Simulation summary

| Compound | Space group | Case | Theory | Result |
|---|---|---|---|---|
| SiCO₄ | C2 | at 7.5 GPa | DFT-PBEsol | first-shell O bond distance (max.) 1.611 Å; volume strain εV -18.17 % |
| NbRuO₄ | Cmmm | +0.5% biaxial strain in the (010) plane | DFT-r2SCAN | first-shell O bond distance (max.) 2.030 Å; lattice strain Δd/d0 of the (010) planes -0.230 % |
| orthorhombic V₂O₅ | Pmmn | -0.5% biaxial strain in the (100) plane | DFT-PBEsol | first-shell O bond distance (max.) 2.014 Å; lattice strain Δd/d0 of the (100) planes 0.307 % |
| KTiOSe | Pmm2 | - | DFT-PBEsol | first-shell O bond distance (max.) 1.914 Å |
| Mg₂ZnO₃ | Pmmm | - | DFT-PBEsol | first-shell O bond distance (max.) 2.134 Å |
| YLuSi₂O₇ | C2 | -1.6% biaxial strain in the (001) plane | DFT-PBE | first-shell O bond distance (max.) 1.647 Å; lattice strain Δd/d0 of the (001) planes 1.764 % |
| K4PbO4 | P-1 | at 1.5 GPa | DFT-r2SCAN | first-shell O bond distance (max.) 2.087 Å; volume strain εV -3.914 % |
| monoclinic LaTaO4 | P21/c | +1% uniaxial strain along [010] | DFT-r2SCAN | first-shell O bond distance (max.) 2.054 Å; average transverse strain -0.297 % |